Within ωB97X-D3(BJ), the transition state of the gas-phase protolysis TaH3Cp2 + CH3CH2OH → TaH3(CH3CH2O)Cp + CpH (singlet path) is found to have a Ta-C distance (breaking bond) of 2.71 Å, a Ta-C Mayer bond order (breaking bond) of 0.56, a H-O distance (breaking bond) of 1.30 Å, a H-O Mayer bond order (breaking bond) of 0.33, a Ta-O distance (forming bond) of 2.01 Å and a Ta-O Mayer bond order (forming bond) of 0.73.